Calculated properties

Calculations on amorphous Zn$_{0.53}$Al$_{0.24}$In$_{0.23}$O$_{1.235}$ with r2SCAN+rVV10 (remark: a learned potential made the glass) yield a phonon heat capacity C$_v$(100 K) in the harmonic approximation of 0.216 J g⁻¹ K⁻¹, a phonon heat capacity C$_v$(150 K) in the harmonic approximation of 0.313 J g⁻¹ K⁻¹, a phonon heat capacity C$_v$(200 K) in the harmonic approximation of 0.388 J g⁻¹ K⁻¹, a phonon heat capacity C$_v$(250 K) in the harmonic approximation of 0.445 J g⁻¹ K⁻¹, a phonon heat capacity C$_v$(300 K) in the harmonic approximation of 0.486 J g⁻¹ K⁻¹ and a phonon heat capacity C$_v$(400 K) in the harmonic approximation of 0.540 J g⁻¹ K⁻¹. Calculations on amorphous Ag$_5$Se$_{70}$Te$_{25}$ with r2SCAN+rVV10 (remark: a learned potential made the glass) yield a phonon heat capacity C$_v$(500 K) in the harmonic approximation of 0.266 J g⁻¹ K⁻¹ and a phonon heat capacity C$_v$(600 K) in the harmonic approximation of 0.267 J g⁻¹ K⁻¹. With r2SCAN+rVV10, we obtain for amorphous HfAlO$_x$N$_y$ (Hf:Al = 79:21, O:N = 93:7) (remark: a learned potential made the glass) a phonon heat capacity C$_v$(500 K) in the harmonic approximation of 0.355 J g⁻¹ K⁻¹ and a phonon heat capacity C$_v$(600 K) in the harmonic approximation of 0.368 J g⁻¹ K⁻¹. With r2SCAN+rVV10, we obtain for amorphous Ge$_{16}$Sb$_{19}$Se$_{43}$Te$_{22}$ (remark: a learned potential made the glass) a phonon heat capacity C$_v$(100 K) in the harmonic approximation of 0.193 J g⁻¹ K⁻¹, a phonon heat capacity C$_v$(150 K) in the harmonic approximation of 0.222 J g⁻¹ K⁻¹, a phonon heat capacity C$_v$(200 K) in the harmonic approximation of 0.236 J g⁻¹ K⁻¹, a phonon heat capacity C$_v$(250 K) in the harmonic approximation of 0.243 J g⁻¹ K⁻¹, a phonon heat capacity C$_v$(300 K) in the harmonic approximation of 0.247 J g⁻¹ K⁻¹ and a phonon heat capacity C$_v$(400 K) in the harmonic approximation of 0.252 J g⁻¹ K⁻¹. With r2SCAN+rVV10, we obtain for amorphous Nb83Ta17 oxide (remark: a learned potential made the glass) a phonon heat capacity C$_v$(100 K) in the harmonic approximation of 0.186 J g⁻¹ K⁻¹, a phonon heat capacity C$_v$(150 K) in the harmonic approximation of 0.277 J g⁻¹ K⁻¹, a phonon heat capacity C$_v$(200 K) in the harmonic approximation of 0.347 J g⁻¹ K⁻¹, a phonon heat capacity C$_v$(250 K) in the harmonic approximation of 0.399 J g⁻¹ K⁻¹, a phonon heat capacity C$_v$(300 K) in the harmonic approximation of 0.438 J g⁻¹ K⁻¹ and a phonon heat capacity C$_v$(400 K) in the harmonic approximation of 0.489 J g⁻¹ K⁻¹. With r²SCAN, we obtain for amorphous Fe75P25 (remark: a learned potential made the glass) a phonon heat capacity C$_v$(100 K) in the harmonic approximation of 0.250 J g⁻¹ K⁻¹, a phonon heat capacity C$_v$(150 K) in the harmonic approximation of 0.347 J g⁻¹ K⁻¹, a phonon heat capacity C$_v$(200 K) in the harmonic approximation of 0.401 J g⁻¹ K⁻¹, a phonon heat capacity C$_v$(250 K) in the harmonic approximation of 0.432 J g⁻¹ K⁻¹, a phonon heat capacity C$_v$(300 K) in the harmonic approximation of 0.452 J g⁻¹ K⁻¹ and a phonon heat capacity C$_v$(400 K) in the harmonic approximation of 0.472 J g⁻¹ K⁻¹. Calculations on amorphous Ta58Bi19Ti16Ba7 oxide with r2SCAN+rVV10 (remark: a learned potential made the glass) yield a phonon heat capacity C$_v$(100 K) in the harmonic approximation of 0.137 J g⁻¹ K⁻¹, a phonon heat capacity C$_v$(150 K) in the harmonic approximation of 0.196 J g⁻¹ K⁻¹, a phonon heat capacity C$_v$(200 K) in the harmonic approximation of 0.241 J g⁻¹ K⁻¹, a phonon heat capacity C$_v$(250 K) in the harmonic approximation of 0.275 J g⁻¹ K⁻¹, a phonon heat capacity C$_v$(300 K) in the harmonic approximation of 0.301 J g⁻¹ K⁻¹ and a phonon heat capacity C$_v$(400 K) in the harmonic approximation of 0.334 J g⁻¹ K⁻¹. Calculations on amorphous Ge$_{24}$Se$_{24}$Si$_{26}$Te$_{26}$ with r2SCAN+rVV10 (remark: a learned potential made the glass) yield a phonon heat capacity C$_v$(100 K) in the harmonic approximation of 0.202 J g⁻¹ K⁻¹, a phonon heat capacity C$_v$(150 K) in the harmonic approximation of 0.247 J g⁻¹ K⁻¹, a phonon heat capacity C$_v$(200 K) in the harmonic approximation of 0.272 J g⁻¹ K⁻¹, a phonon heat capacity C$_v$(250 K) in the harmonic approximation of 0.288 J g⁻¹ K⁻¹, a phonon heat capacity C$_v$(300 K) in the harmonic approximation of 0.298 J g⁻¹ K⁻¹ and a phonon heat capacity C$_v$(400 K) in the harmonic approximation of 0.308 J g⁻¹ K⁻¹. With r2SCAN+rVV10, we obtain for amorphous As$_{49}$Se$_{51}$ (remark: a learned potential made the glass) a phonon heat capacity C$_v$(500 K) in the harmonic approximation of 0.318 J g⁻¹ K⁻¹ and a phonon heat capacity C$_v$(600 K) in the harmonic approximation of 0.320 J g⁻¹ K⁻¹. With r2SCAN+rVV10, we obtain for amorphous As31Te50Se19 (remark: a learned potential made the glass) a phonon heat capacity C$_v$(100 K) in the harmonic approximation of 0.190 J g⁻¹ K⁻¹, a phonon heat capacity C$_v$(150 K) in the harmonic approximation of 0.216 J g⁻¹ K⁻¹, a phonon heat capacity C$_v$(200 K) in the harmonic approximation of 0.227 J g⁻¹ K⁻¹, a phonon heat capacity C$_v$(250 K) in the harmonic approximation of 0.233 J g⁻¹ K⁻¹, a phonon heat capacity C$_v$(300 K) in the harmonic approximation of 0.236 J g⁻¹ K⁻¹ and a phonon heat capacity C$_v$(400 K) in the harmonic approximation of 0.240 J g⁻¹ K⁻¹. With r2SCAN+rVV10, we obtain for amorphous Sb10Te75Se15 (remark: a learned potential made the glass) a phonon heat capacity C$_v$(500 K) in the harmonic approximation of 0.207 J g⁻¹ K⁻¹ and a phonon heat capacity C$_v$(600 K) in the harmonic approximation of 0.207 J g⁻¹ K⁻¹. With r2SCAN+rVV10, we obtain for amorphous Ga$_{16}$Ge$_{45}$Se$_{39}$ (remark: a learned potential made the glass) a phonon heat capacity C$_v$(100 K) in the harmonic approximation of 0.223 J g⁻¹ K⁻¹, a phonon heat capacity C$_v$(150 K) in the harmonic approximation of 0.272 J g⁻¹ K⁻¹, a phonon heat capacity C$_v$(200 K) in the harmonic approximation of 0.296 J g⁻¹ K⁻¹, a phonon heat capacity C$_v$(250 K) in the harmonic approximation of 0.309 J g⁻¹ K⁻¹, a phonon heat capacity C$_v$(300 K) in the harmonic approximation of 0.316 J g⁻¹ K⁻¹ and a phonon heat capacity C$_v$(400 K) in the harmonic approximation of 0.324 J g⁻¹ K⁻¹. Calculations on amorphous SiBO$_x$N$_y$ (Si:B = 70:30, O:N = 69:31) with r2SCAN+rVV10 (remark: a learned potential made the glass) yield a phonon heat capacity C$_v$(100 K) in the harmonic approximation of 0.240 J g⁻¹ K⁻¹, a phonon heat capacity C$_v$(150 K) in the harmonic approximation of 0.394 J g⁻¹ K⁻¹, a phonon heat capacity C$_v$(200 K) in the harmonic approximation of 0.532 J g⁻¹ K⁻¹, a phonon heat capacity C$_v$(250 K) in the harmonic approximation of 0.651 J g⁻¹ K⁻¹, a phonon heat capacity C$_v$(300 K) in the harmonic approximation of 0.754 J g⁻¹ K⁻¹ and a phonon heat capacity C$_v$(400 K) in the harmonic approximation of 0.915 J g⁻¹ K⁻¹. Calculations on amorphous Co$_{19}$Zr$_{81}$ with r²SCAN (remark: a learned potential made the glass) yield a phonon heat capacity C$_v$(500 K) in the harmonic approximation of 0.289 J g⁻¹ K⁻¹ and a phonon heat capacity C$_v$(600 K) in the harmonic approximation of 0.290 J g⁻¹ K⁻¹. Calculations on amorphous La$_{0.66}$Zr$_{0.34}$O$_{1.67}$ with r2SCAN+rVV10 (remark: a learned potential made the glass) yield a phonon heat capacity C$_v$(500 K) in the harmonic approximation of 0.413 J g⁻¹ K⁻¹ and a phonon heat capacity C$_v$(600 K) in the harmonic approximation of 0.422 J g⁻¹ K⁻¹. With r2SCAN+rVV10, we obtain for amorphous Si70Al30 oxynitride with 67% N (remark: a learned potential made the glass) a phonon heat capacity C$_v$(100 K) in the harmonic approximation of 0.189 J g⁻¹ K⁻¹, a phonon heat capacity C$_v$(150 K) in the harmonic approximation of 0.346 J g⁻¹ K⁻¹, a phonon heat capacity C$_v$(200 K) in the harmonic approximation of 0.489 J g⁻¹ K⁻¹, a phonon heat capacity C$_v$(250 K) in the harmonic approximation of 0.613 J g⁻¹ K⁻¹, a phonon heat capacity C$_v$(300 K) in the harmonic approximation of 0.717 J g⁻¹ K⁻¹ and a phonon heat capacity C$_v$(400 K) in the harmonic approximation of 0.870 J g⁻¹ K⁻¹.